First-principles data

When the Rh 3d photoelectron line of orthorhombic Ca-Rh-Ga compound CaRh2Ga3 in Cmcm, orthorhombic (reference: rhodium, in space group 225) is calculated with r2SCAN meta-GGA, the binding energy from the Fermi level is 306.98 eV, the binding energy shift is -0.22 eV, the initial state part of the shift is -0.58 eV and the screening part of the shift is 0.36 eV.

We ran r2SCAN+rVV10 and r2SCAN on monoclinic BaAg2GeSe2S2 in C2, monoclinic and found that its largest shear thickness coupling k2 is 1.4 %, its largest clamped film e31f is 0.24 C/m² and its largest harvesting figure is 0.49 GPa.

When open-framework Si (Si24) in Cmcm (at 600 K) is calculated with r2SCAN meta-GGA, the lattice thermal conductivity (a) is 39 W/(m K), the lattice thermal conductivity (b) is 28 W/(m K) and the lattice thermal conductivity (c) is 15 W/(m K).

We ran r2SCAN meta-GGA on monoclinic lanthanum palladium scandium oxide (La2PdScO6) in C2/m, monoclinic (remark: has imaginary modes) and found that its most imaginary phonon frequency is -79 cm-1 and its highest phonon frequency is 697 cm-1.

We ran r2SCAN with spin–orbit coupling on p-type conduction in corundum-type Mg4Ta2O9 and found that its Seebeck coefficient at 900 K (doping 1e+18 per cm³) is 835 μV/K, its Seebeck coefficient at 900 K (doping 1e+19 per cm³) is 637 μV/K, its Seebeck coefficient at 900 K (doping 1e+20 per cm³) is 438 μV/K and its Seebeck coefficient at 900 K (doping 1e+21 per cm³) is 240 μV/K.

When C12H16MgO8 in P21/c is calculated with r2SCAN+rVV10, the highest phonon frequency is 3383 cm-1, the highest longitudinal phonon frequency at gamma is 3383 cm-1, the mean phonon frequency is 1123 cm-1, the Debye temperature of the mean phonon frequency is 2154 K, the widest phonon gap is 1307 cm-1 and the zero point energy is 208.9 meV/atom.

When monoclinic thallium silver vanadium oxide (TlAgV2O6) in C2/c, monoclinic is calculated with r2SCAN meta-GGA, the static dielectric constant is 11.0.

We ran r2SCAN meta-GGA on tetragonal ZrF4 (600 K) and found that its lattice thermal conductivity (a) is 2.4 W/(m K), its lattice thermal conductivity (b) is 2.4 W/(m K) and its lattice thermal conductivity (c) is 3.2 W/(m K).

When tetragonal CuGaGeTe4 in I-4, tetragonal is calculated with r2SCAN+rVV10 and r2SCAN, the strongest Raman line is 133 cm-1, the strongest Raman line percent of area is 41, the strongest Raman line efficiency is 69000 ×10⁻⁹ per cm per sr, the total Raman efficiency is 170000 ×10⁻⁹ per cm per sr and the mean electronic permittivity is 12.98.

We ran r2SCAN with spin–orbit coupling on BaBi2O5 in Cmcm (remark: The undoped crystal's own electrons and holes change the coefficient by 10 μV/K or more up to 10²⁰ per cm³ at 300 K, up to 10²¹ at 600 K and up to 10²¹ at 900 K, and the second set's often at heavier doping and lower temperature too. Those values, of which some even have their sign reversed, hang on the overlap, and on giving electrons and holes the same relaxation time. r2SCAN can close a real gap. HSE06 gives these bands no gap) and found that its undoped conductivity over relaxation time (a, 300 K) is 1.6 ×10¹⁸ per Ω m s, its undoped conductivity over relaxation time (a, 600 K) is 4.4 ×10¹⁸ per Ω m s, its undoped conductivity over relaxation time (a, 900 K) is 9.3 ×10¹⁸ per Ω m s, its undoped conductivity over relaxation time (b, 300 K) is 3.2 ×10¹⁸ per Ω m s, its undoped conductivity over relaxation time (b, 600 K) is 5.4 ×10¹⁸ per Ω m s and its undoped conductivity over relaxation time (b, 900 K) is 7.4 ×10¹⁸ per Ω m s.

We ran r2SCAN+U on monoclinic SrVO(PO4) in C2/c, monoclinic (600 K) and found that its lattice thermal conductivity within one 100 nm grain (a) is 2.0 W/(m K), its lattice thermal conductivity within one 100 nm grain (b) is 1.9 W/(m K) and its lattice thermal conductivity within one 100 nm grain (c) is 2.4 W/(m K).

When Cu2CdSiS4 in Pmn21 is calculated with r2SCAN meta-GGA, the percent change of axes for 1 percent of volume (a) is 0.31, the percent change of axes for 1 percent of volume (b) is 0.40 and the percent change of axes for 1 percent of volume (c) is 0.28.

We ran r2SCAN meta-GGA on cubic magnesium nickel phosphide (Mg3Ni20P6) in Fm-3m, cubic and found that its mean phonon frequency is 235 cm-1, its Debye temperature of the mean phonon frequency is 451 K, its widest phonon gap is 89 cm-1, its zero point energy is 43.7 meV/atom and its isochoric specific heat at 298 K is 0.447 J/(g K).

When Sr7H12Cl2 in P-6 (at 300 K) is calculated with r2SCAN meta-GGA, the cubic forces at classical thermal displacements percent of harmonic is 20, the four phonon percent of heat carrying phonons scattering is 10 and the tunnelling percent of conductivity is 4.

When petzite Ag3AuTe2 is calculated with r2SCAN meta-GGA, the static dielectric constant is 28.4.

We ran r2SCAN meta-GGA on SrCuScS3 in Cmcm and found that its energy above hull is 0.0 meV/atom, its cohesive energy is 4.96 eV/atom and its density is 4.03 g/cm³.